Simulation summary

Q: What does r²SCAN give for BaAl<sub>2</sub>Si<sub>2</sub> (#164)?
A: The magnetic moment per atom is 0.00 μB/atom.

Q: What does r²SCAN give for CaSiF6 (R-3)?
A: The volume is 13.5 Å³ per atom.

Q: What does r²SCAN give for the (131) Ca<sub>2</sub>Pd<sub>4</sub>Ga<sub>3</sub> surface (#64)?
A: The surface energy per unit area is 1.10 J m⁻².

Q: What does GGA-PBEsol give for YHf<sub>2</sub>B<sub>6</sub> (#191)?
A: The computed VBM–CBM gap is 0.00 eV.

Q: What does r²SCAN give for Sr<sub>5</sub>PdNb<sub>36</sub>O<sub>96</sub> (#6)?
A: The mass per unit volume is 5.01 g/cm3, the formation energy with respect to competing phases is 22 meV atom⁻¹ and the E<sub>coh</sub> is 6.66 eV atom⁻¹.

Q: What does r²SCAN+rVV10 give for the (010) Li<sub>2</sub>In<sub>2</sub>SiSe<sub>6</sub> surface (#9)?
A: The EA (semi-local DFT) is 4.51 eV and the ionization potential (semilocal DFT) is 6.44 eV.

Task: estimate the r²SCAN result for Ti<sub>16</sub>CoC<sub>8</sub>As<sub>7</sub> (#38) (remark: the magnetic order is undecided).
Answer: magnetic moment per atom 0.03 μB/atom

Task: estimate the r²SCAN result for the (114) surface of ZrIn3 (I4/mmm).
Answer: surface energy per unit area 0.83 J m⁻²

Task: estimate the r²SCAN+rVV10 result for RbPbBr<sub>3</sub> (#63).
Answer: shear modulus 8 GPa and E-modulus 22 GPa

Q: What does r²SCAN+U+rVV10 give for Mn<sub>3</sub>In<sub>2</sub>F<sub>8</sub> (#12) (remark: the magnetic order is undecided)?
A: The magnetic moment per atom is 0.00 μB/atom.

Q: What does r²SCAN+rVV10 give for LaSeS<sub>5</sub> (#1)?
A: The magnetic moment per atom is 0.00 μB/atom.

Task: estimate the r²SCAN result for Ta<sub>2</sub>V<sub>3</sub>Ge (#194).
Answer: bulk elastic modulus 199 GPa

Q: What does HSE give for Hg₄TeSeS₂ (I-4)?
A: The computed VBM–CBM gap is 0.00 eV.

Q: What does r²SCAN give for Na12Ba (I4/mmm)?
A: The ΔE<sub>f</sub> is 0.01 eV atom⁻¹.

Q: What does HSE06 (on a learned potential's structures, which DFT didn't relax again where its forces were small, with any size correction from that potential's own relaxations, and in HSE06's lattice) give for TiVO<sub>3</sub> (#161)?
A: The E<sub>m</sub>(V_O) along the lowest-barrier path (HSE06) is 1.00 eV.

Task: estimate the r²SCAN result for an interstitial hydrogen atom in LiCa<sub>2</sub>FeN<sub>2</sub> (#136).
Answer: interstitial hydrogen binding energy 0.09 eV, excess volume of the cell with one added H atom over the pristine cell 1.3 Å3 and change in total magnetization of the cell upon insertion of one H atom 1 μ_B

Q: What does r²SCAN give for the (011) surface of Ba2CdP2 (Cmc21)?
A: The surface energy per unit area is 0.62 J m⁻².

Q: What does r²SCAN+rVV10 give for the (01-12) surface of Ba3MgTa2O9 (P-3m1)?
A: The EA (semi-local DFT) is 1.93 eV and the ionization potential (semilocal DFT) is 5.81 eV.

Task: estimate the r²SCAN result for Mg5Au4Ge (C2/m).
Answer: bulk elastic modulus 85 GPa

Task: estimate the r²SCAN+rVV10 result for SrGe<sub>3</sub>S<sub>4</sub> (#6).
Answer: bulk elastic modulus 44 GPa

Task: estimate the r²SCAN result for BeGeN2 (Pmc21).
Answer: bulk elastic modulus 212 GPa

Q: What does r²SCAN give for Sr<sub>5</sub>ZrTi<sub>4</sub>O<sub>15</sub> (#166)?
A: The magnetic moment per atom is 0.00 μB/atom.

Q: What does r²SCAN+rVV10 give for Ca<sub>3</sub>Cu<sub>11</sub> (#71)?
A: The crystal elongation from the Wulff construction is 1.11, the ECS flatness is 1.034, the fraction of the Wulff shape covered by the predominant {hkl} family is 37 %, the weighted surface energy of the Wulff shape is 1.26 J m⁻², the formation energy E<sub>f</sub> of 5 nm NPs is 0.127 eV atom⁻¹ and the sphericity of the equilibrium crystal shape is 0.96.

Task: estimate the r²SCAN result for TmZnAlGe<sub>2</sub> (#156).
Answer: ΔE<sub>f</sub> -0.50 eV atom⁻¹